First-principles data

Crystal, Space group, System, Theory, Volume [Å³/atom]
GaAl2P3, P3m1, -0.8% uniaxial strain along [0001], PBEsol, 20.3